Calculated properties

We ran TASK on V_O near the Al2O3/Si(001) interface (Si(001)/a-Al2O3, lower interface (#2), 6.7 Å into the Al2O3, bonded to 3 Al) (remark: one site in one model; shallow levels aren't counted; a lower structure may be missing) and found that its equilibrium trap charge state with EF at Ev of Si is 2 e and its stable charge state at the Si CBM is 0.00 e. We ran HSE on B on Si's site near the interface of SiO2 on Si(001) (model 2) (distance from interface 1 into the amorphous SiO2: 0.6 Å) (remark: one site in one model; shallow levels aren't counted) and found that its equilibrium trap charge state with EF at Ev of Si is 1 e and its stable charge state at the Si CBM is -1 e.